Relaxed structures from a DFT study of interstitial H at the C core of the 30° Shockley partial in SiC (F-43m)

They can include metastable forms and reference structures, such as a clean host or a free molecule. Learned potentials proposed many of the starting structures, and made any amorphous part.

The defect in the dipole's cell (C288HSi288, charge -1), relaxed in r2SCAN:
577
Lattice="16.4965 -15.1155 0.7512 15.6266 15.1155 -0.6638 0 0 12.3218" pbc="T T T"
C 9.607 7.227 -0.275
Si 20.343 5.349 -0.167
C 20.324 7.226 -0.172
Si 11.403 7.851 -0.19
Si 22.095 7.861 -0.227
C 11.421 9.746 -0.169
C 16.859 2.198 -0.057
Si 13.276 2.823 -0.095
Si 18.62 2.832 -0.081
C 13.225 4.71 -0.144
C 18.575 4.715 -0.125
Si 15.005 5.337 -0.123
C 14.987 7.224 -0.133
Si 16.768 7.852 -0.128
C 16.771 9.737 -0.102
Si 13.217 10.369 -0.107
Si 18.55 10.366 -0.12
C 18.567 12.249 -0.066
Si 11.68 0.295 0.035
C 13.261 12.26 -0.036
Si 15.058 12.898 -0.016
C 9.988 -0.37 0.106
Si 9.997 -2.26 0.224
Si 20.633 -2.188 0.178
C 22.519 -5.333 0.317
C 24.321 -2.76 0.333
Si 8.262 -4.825 0.367
Si 24.314 -4.682 0.386
C 8.283 -3.006 0.363
C 6.466 -5.392 0.455
Si 4.71 -2.228 0.559
Si 26.148 -2.174 0.652
C 4.735 -0.336 0.683
C 31.659 -0.322 0.846
Si 3.043 0.316 0.757
Si 29.916 0.318 0.897
C 3.23 2.21 0.918
C 26.302 -0.286 0.955
Si 5.059 2.809 0.985
Si 26.523 2.894 1.138
C 5.097 4.71 1.06
C 26.546 4.764 1.172
Si 6.904 5.314 1.188
Si 8.707 7.87 1.239
C 7.375 -0.512 1.266
C 8.789 2.14 1.31
C 24.751 2.348 1.257
C 10.527 4.7 1.325
Si 22.996 5.388 1.287
C 22.986 7.252 1.295
Si 10.569 2.804 1.381
Si 21.273 2.847 1.401
C 15.907 4.712 1.425
C 21.237 4.728 1.365
Si 12.314 5.332 1.379
Si 17.68 5.342 1.416
C 12.305 7.225 1.363
C 17.66 7.225 1.407
Si 14.093 7.851 1.405
Si 19.435 7.854 1.38
C 14.104 9.741 1.432
C 19.433 9.733 1.4
Si 15.891 10.37 1.448
C 23.088 -0.309 1.49
C 14.189 2.197 1.469
C 19.518 2.206 1.465
Si 15.956 2.827 1.471
C 15.925 12.258 1.509
Si 17.711 12.898 1.499
C 12.555 -0.327 1.604
C 17.849 -0.317 1.584
Si 9.013 0.258 1.562
Si 14.295 0.31 1.575
Si 19.602 0.321 1.551
Si 24.727 0.529 1.592
C 14.394 -12.901 1.694
Si 16.178 -12.27 1.674
C 16.227 -10.379 1.731
Si 18.015 -9.752 1.744
Si 16.221 -4.718 1.738
C 16.177 -2.833 1.688
Si 12.621 -2.212 1.698
Si 17.944 -2.202 1.683
Si 12.691 -9.737 1.781
C 12.692 -7.857 1.799
C 18.03 -7.861 1.765
Si 14.466 -7.231 1.766
Si 19.819 -7.238 1.801
C 14.449 -5.347 1.753
C 19.811 -5.345 1.78
Si 10.895 -4.741 1.809
Si 21.598 -4.712 1.828
C 10.875 -2.864 1.767
C 21.557 -2.822 1.763
Si 23.334 -2.159 1.784
C 23.415 -7.886 1.916
Si 9.143 -7.259 1.891
C 9.14 -5.405 1.898
Si 7.374 -2.312 1.851
C 25.219 -5.331 1.963
Si 5.581 -4.757 2.014
C 5.592 -2.888 2.046
Si 27.025 -4.728 2.111
C 27.063 -2.834 2.188
Si 5.806 0.251 2.166
Si 28.881 -2.217 2.264
C 2.152 -0.324 2.271
Si 0.422 0.317 2.323
C 29.024 -0.322 2.419
Si 27.294 0.324 2.506
C 5.992 2.147 2.512
C 27.376 2.224 2.648
Si 25.661 5.389 2.735
Si 7.823 2.739 2.78
Si 23.891 2.95 2.826
C 7.814 4.665 2.76
C 23.877 4.802 2.817
Si 9.608 5.319 2.838
C 9.609 7.229 2.805
C 22.165 2.226 2.941
C 13.225 4.71 2.936
Si 20.344 5.352 2.913
C 14.989 7.225 2.947
C 20.326 7.231 2.908
Si 11.404 7.854 2.89
Si 22.097 7.871 2.852
C 11.42 9.751 2.913
Si 22.225 0.334 3.041
C 11.497 2.187 2.959
C 16.859 2.199 3.024
Si 13.271 2.821 2.987
Si 18.62 2.833 2.999
C 18.576 4.717 2.955
Si 15.005 5.337 2.958
Si 16.77 7.854 2.952
C 16.776 9.74 2.977
Si 13.216 10.372 2.975
Si 18.558 10.371 2.957
C 13.257 12.264 3.048
C 18.588 12.256 3.006
C 15.193 -0.319 3.13
C 20.488 -0.309 3.118
Si 11.615 0.299 3.109
Si 16.945 0.313 3.11
Si 15.057 12.898 3.067
C 17.049 -12.902 3.201
Si 18.85 -12.273 3.215
C 13.513 -2.838 3.246
C 18.856 -2.831 3.248
Si 15.272 -2.204 3.216
C 9.87 -0.346 3.157
Si 13.526 -12.265 3.254
C 13.566 -10.376 3.305
C 18.901 -10.38 3.283
Si 20.702 -9.767 3.34
Si 15.346 -9.748 3.282
C 15.355 -7.86 3.302
Si 17.136 -7.234 3.302
C 11.787 -5.355 3.343
C 17.122 -5.346 3.287
Si 13.552 -4.72 3.294
Si 18.903 -4.719 3.303
Si 9.959 -2.226 3.293
Si 20.63 -2.194 3.264
C 10.032 -7.862 3.416
C 20.721 -7.866 3.354
Si 11.802 -7.232 3.352
Si 22.516 -7.242 3.429
C 22.522 -5.33 3.396
Si 8.239 -4.755 3.435
C 8.226 -2.891 3.41
C 24.33 -2.75 3.41
C 6.463 -5.377 3.532
Si 24.318 -4.679 3.465
Si 4.749 -2.222 3.625
Si 26.178 -2.186 3.731
C 4.831 -0.336 3.706
Si 3.099 0.308 3.8
C 31.65 -0.322 3.936
C 26.417 -0.318 4.048
Si 29.904 0.317 3.991
Si 24.773 0.528 3.957
C 3.246 2.205 3.988
Si 5.074 2.797 4.051
C 5.102 4.705 4.13
Si 26.537 2.903 4.223
C 24.781 2.343 4.343
C 26.551 4.771 4.252
Si 6.907 5.311 4.263
Si 8.708 7.87 4.319
C 8.782 2.154 4.393
C 10.527 4.702 4.406
C 21.236 4.732 4.445
Si 22.994 5.397 4.375
C 12.306 7.226 4.443
C 22.983 7.263 4.378
C 14.184 2.196 4.549
C 19.514 2.207 4.545
Si 10.56 2.804 4.463
Si 21.269 2.85 4.484
C 15.906 4.712 4.506
Si 12.314 5.333 4.459
Si 17.679 5.342 4.496
C 17.66 7.225 4.488
Si 14.094 7.852 4.484
Si 19.435 7.856 4.46
C 14.108 9.742 4.511
C 19.432 9.733 4.482
Si 15.896 10.371 4.527
C 23.197 -0.272 4.596
Si 14.276 0.309 4.649
Si 19.59 0.322 4.64
Si 15.953 2.826 4.551
C 15.936 12.26 4.587
Si 17.728 12.898 4.572
C 12.522 -0.324 4.673
C 17.84 -0.317 4.667
Si 8.927 0.268 4.675
C 14.39 -12.902 4.776
Si 16.178 -12.271 4.755
C 16.227 -10.38 4.813
Si 18.016 -9.752 4.824
C 18.032 -7.86 4.845
Si 14.466 -7.229 4.847
C 14.449 -5.346 4.834
Si 16.221 -4.718 4.819
C 10.85 -2.848 4.838
C 16.174 -2.833 4.77
C 21.575 -2.809 4.843
Si 12.603 -2.208 4.774
Si 17.941 -2.202 4.765
Si 12.694 -9.733 4.862
C 12.694 -7.854 4.88
Si 19.822 -7.236 4.88
C 19.816 -5.341 4.86
Si 10.885 -4.725 4.886
Si 21.605 -4.705 4.908
Si 23.363 -2.14 4.872
C 7.346 -0.464 4.897
C 23.416 -7.888 4.995
Si 9.134 -7.235 4.967
C 9.122 -5.366 4.968
C 25.218 -5.331 5.044
Si 7.345 -2.242 4.981
Si 5.579 -4.75 5.095
C 5.584 -2.889 5.133
Si 27.024 -4.728 5.197
C 27.059 -2.835 5.282
C 2.196 -0.323 5.336
Si 5.793 0.274 5.285
Si 28.876 -2.21 5.352
Si 0.449 0.315 5.394
C 29.002 -0.316 5.521
Si 27.248 0.336 5.605
C 5.97 2.173 5.6
C 27.376 2.23 5.733
C 7.811 4.668 5.843
Si 25.657 5.391 5.812
Si 7.807 2.742 5.853
Si 23.896 2.91 5.894
C 23.881 4.781 5.89
Si 9.605 5.319 5.918
C 9.609 7.229 5.886
Si 22.094 7.875 5.933
C 11.495 2.188 6.042
C 22.161 2.227 6.016
C 13.224 4.71 6.017
C 18.575 4.717 6.036
Si 15.004 5.337 6.038
Si 20.343 5.353 5.994
C 14.989 7.225 6.028
C 20.324 7.231 5.989
Si 11.405 7.852 5.97
Si 16.77 7.854 6.033
C 11.424 9.748 5.992
Si 18.557 10.37 6.038
Si 22.258 0.345 6.103
C 16.856 2.198 6.105
Si 13.268 2.821 6.068
Si 18.619 2.833 6.08
C 16.776 9.74 6.058
Si 13.22 10.371 6.054
C 13.267 12.261 6.125
C 18.586 12.256 6.091
Si 15.068 12.898 6.145
C 15.18 -0.319 6.207
C 20.505 -0.303 6.181
Si 11.617 0.3 6.202
Si 16.937 0.312 6.189
C 17.059 -12.904 6.278
Si 13.526 -12.266 6.338
Si 18.86 -12.278 6.288
C 13.503 -2.836 6.323
C 18.859 -2.83 6.326
Si 15.265 -2.204 6.294
Si 20.634 -2.187 6.339
C 9.89 -0.343 6.257
C 13.568 -10.376 6.385
C 18.906 -10.384 6.36
Si 20.705 -9.769 6.413
Si 15.347 -9.749 6.363
C 15.357 -7.861 6.382
C 20.722 -7.868 6.432
Si 11.799 -7.228 6.429
Si 17.137 -7.234 6.382
C 11.779 -5.349 6.42
C 17.124 -5.346 6.367
Si 13.547 -4.718 6.372
Si 18.904 -4.718 6.383
Si 9.953 -2.221 6.383
C 10.025 -7.852 6.491
Si 22.517 -7.244 6.508
C 22.52 -5.333 6.477
Si 8.233 -4.75 6.529
Si 24.315 -4.683 6.547
C 8.216 -2.894 6.522
C 24.321 -2.76 6.494
C 6.459 -5.376 6.616
Si 4.743 -2.225 6.705
Si 26.149 -2.174 6.814
C 4.826 -0.332 6.813
Si 3.099 0.31 6.894
C 31.676 -0.322 7.009
C 26.301 -0.286 7.116
Si 29.926 0.317 7.06
C 3.244 2.208 7.072
Si 5.064 2.819 7.128
C 5.099 4.716 7.214
Si 26.523 2.895 7.297
C 26.546 4.765 7.329
Si 6.905 5.314 7.344
C 24.751 2.349 7.417
Si 22.995 5.394 7.447
Si 8.708 7.87 7.4
C 8.768 2.144 7.476
Si 10.557 2.801 7.542
C 10.523 4.698 7.488
C 21.237 4.731 7.525
Si 12.312 5.33 7.54
C 12.304 7.224 7.525
C 22.984 7.26 7.455
Si 19.433 7.853 7.541
C 14.183 2.195 7.63
C 19.518 2.206 7.625
Si 15.952 2.825 7.632
Si 21.273 2.848 7.561
C 15.905 4.711 7.587
Si 17.678 5.341 7.577
C 17.658 7.224 7.569
Si 14.093 7.851 7.565
C 14.107 9.742 7.593
C 19.429 9.731 7.565
Si 15.895 10.371 7.609
C 17.848 -0.317 7.741
C 23.088 -0.309 7.651
Si 14.277 0.309 7.734
Si 19.602 0.321 7.71
C 15.936 12.261 7.67
Si 17.728 12.898 7.657
Si 16.184 -12.272 7.833
C 16.176 -2.834 7.846
Si 17.943 -2.202 7.842
C 12.524 -0.325 7.765
Si 8.962 0.273 7.762
Si 24.727 0.53 7.752
C 14.399 -12.902 7.854
C 16.231 -10.381 7.892
Si 18.019 -9.755 7.903
Si 12.691 -9.736 7.939
C 18.032 -7.863 7.925
Si 14.466 -7.23 7.925
C 14.449 -5.347 7.91
C 19.812 -5.346 7.94
Si 16.221 -4.719 7.897
C 10.849 -2.849 7.926
C 21.558 -2.823 7.923
Si 12.603 -2.208 7.857
Si 23.334 -2.159 7.945
C 12.692 -7.856 7.956
Si 9.134 -7.236 8.049
Si 19.821 -7.239 7.96
Si 10.885 -4.727 7.968
Si 21.599 -4.713 7.988
C 23.416 -7.886 8.077
C 9.12 -5.366 8.058
C 25.22 -5.331 8.124
Si 7.345 -2.31 8.101
Si 5.574 -4.761 8.178
C 5.579 -2.896 8.22
Si 27.026 -4.728 8.272
C 27.065 -2.834 8.349
C 7.357 -0.471 8.293
Si 28.883 -2.216 8.424
C 2.201 -0.322 8.431
Si 5.712 0.297 8.378
Si 0.449 0.314 8.482
C 29.026 -0.322 8.577
Si 27.295 0.323 8.665
C 5.954 2.178 8.681
C 27.377 2.224 8.806
Si 7.799 2.74 8.94
C 7.808 4.663 8.926
Si 25.661 5.388 8.889
Si 23.891 2.95 8.985
C 23.877 4.801 8.975
Si 9.603 5.315 9
C 9.607 7.226 8.967
Si 22.096 7.868 9.015
C 11.489 2.181 9.124
C 22.164 2.226 9.101
Si 13.267 2.818 9.149
C 13.221 4.707 9.098
C 18.576 4.716 9.116
Si 15.003 5.336 9.119
Si 20.344 5.351 9.074
C 14.987 7.223 9.109
C 20.324 7.23 9.07
Si 11.403 7.852 9.051
Si 16.769 7.852 9.114
C 11.42 9.75 9.073
C 16.775 9.74 9.139
Si 13.216 10.371 9.135
Si 18.556 10.368 9.122
Si 22.224 0.333 9.201
C 16.859 2.198 9.183
Si 18.62 2.833 9.159
C 13.259 12.263 9.208
C 18.588 12.256 9.177
Si 15.059 12.898 9.226
C 15.195 -0.32 9.282
C 20.488 -0.309 9.278
Si 11.615 0.294 9.296
Si 16.946 0.312 9.266
C 17.058 -12.904 9.361
Si 13.528 -12.266 9.413
Si 18.858 -12.278 9.373
C 18.905 -10.384 9.443
Si 15.347 -9.749 9.441
C 17.122 -5.347 9.446
Si 13.552 -4.722 9.45
C 13.513 -2.84 9.398
C 18.856 -2.832 9.407
Si 15.272 -2.205 9.372
Si 20.63 -2.194 9.423
H 7.534 -0.439 9.374
C 9.867 -0.348 9.382
C 13.567 -10.376 9.463
Si 20.703 -9.765 9.497
C 15.356 -7.861 9.461
C 20.721 -7.865 9.514
Si 11.802 -7.233 9.506
Si 17.137 -7.235 9.461
C 11.787 -5.357 9.495
Si 18.903 -4.72 9.463
Si 9.96 -2.228 9.477
C 10.032 -7.864 9.564
Si 22.517 -7.241 9.59
C 22.522 -5.33 9.557
Si 8.236 -4.76 9.629
Si 24.318 -4.679 9.626
C 8.213 -2.888 9.648
C 24.33 -2.75 9.57
C 6.46 -5.379 9.7
Si 4.747 -2.233 9.802
Si 26.178 -2.186 9.891
C 4.856 -0.337 9.932
Si 3.105 0.307 9.998
C 31.655 -0.321 10.089
Si 29.906 0.317 10.147
Si 24.772 0.528 10.116
C 26.416 -0.318 10.207
C 3.242 2.205 10.159
Si 5.058 2.818 10.22
C 5.097 4.715 10.298
Si 26.537 2.902 10.381
C 26.551 4.769 10.408
Si 6.903 5.315 10.427
C 24.78 2.342 10.502
Si 22.994 5.391 10.535
C 22.985 7.254 10.538
Si 8.707 7.87 10.48
C 8.752 2.12 10.571
Si 10.553 2.789 10.626
Si 21.269 2.848 10.644
C 10.518 4.689 10.569
C 21.235 4.729 10.606
Si 12.31 5.326 10.621
C 12.302 7.22 10.604
C 17.658 7.223 10.649
Si 14.091 7.849 10.646
Si 19.433 7.851 10.622
C 19.428 9.729 10.647
C 14.189 2.195 10.709
C 19.514 2.206 10.705
Si 15.956 2.826 10.711
C 15.906 4.711 10.666
Si 17.679 5.34 10.657
C 14.104 9.739 10.672
Si 15.891 10.369 10.689
C 15.928 12.258 10.748
Si 17.715 12.897 10.738
C 12.559 -0.33 10.831
C 17.842 -0.317 10.825
C 23.197 -0.273 10.756
Si 14.298 0.308 10.806
Si 19.591 0.321 10.799
C 14.392 -12.902 10.935
Si 16.179 -12.271 10.914
C 16.176 -2.834 10.927
Si 12.62 -2.215 10.933
Si 17.942 -2.202 10.924
C 16.228 -10.38 10.972
Si 18.017 -9.753 10.984
Si 12.694 -9.734 11.02
C 12.694 -7.856 11.037
C 18.032 -7.861 11.005
Si 14.466 -7.23 11.005
Si 19.821 -7.236 11.042
C 14.449 -5.347 10.992
C 19.815 -5.341 11.021
Si 10.896 -4.744 11.044
Si 16.221 -4.719 10.978
C 10.873 -2.867 10.998
C 21.574 -2.809 11.003
Si 23.363 -2.141 11.033
Si 8.956 0.252 10.977
Si 9.142 -7.261 11.122
C 9.139 -5.407 11.125
Si 21.604 -4.705 11.069
C 23.415 -7.886 11.157
C 25.218 -5.331 11.205
Si 5.576 -4.767 11.265
C 5.576 -2.9 11.316
Si 7.347 -2.317 11.271
Si 27.023 -4.729 11.357
C 27.058 -2.835 11.442
Si 28.875 -2.21 11.512
C 2.172 -0.323 11.504
Si 0.433 0.316 11.555
Si 5.707 0.286 11.551
C 29 -0.315 11.677
C 7.344 -0.499 11.834
Si 27.247 0.337 11.764
C 5.951 2.176 11.768
C 27.375 2.23 11.893
Si 7.797 2.748 12.03
C 7.807 4.668 12.006
Si 25.66 5.381 11.972
Si 23.896 2.906 12.055
C 23.882 4.776 12.051
Si 9.603 5.317 12.081
C 11.505 2.182 12.201
C 22.161 2.225 12.177
C 20.504 -0.304 12.342
Si 22.258 0.344 12.264
C 17.052 -12.903 12.441
C 15.193 -0.319 12.369
Si 16.945 0.312 12.351
Si 13.525 -12.265 12.497
Si 18.852 -12.274 12.456
C 13.566 -10.376 12.545
C 18.902 -10.382 12.523
Si 15.346 -9.748 12.523
C 15.355 -7.86 12.542
Si 17.136 -7.234 12.542
C 17.123 -5.345 12.527
Si 13.553 -4.722 12.533
Si 18.903 -4.718 12.544
C 13.515 -2.84 12.483
C 18.859 -2.83 12.487
Si 15.273 -2.205 12.455
Si 20.701 -9.767 12.581
C 20.72 -7.867 12.596
Si 11.802 -7.236 12.59
C 11.787 -5.36 12.58
C 10.031 -7.869 12.65
Si 22.515 -7.243 12.671
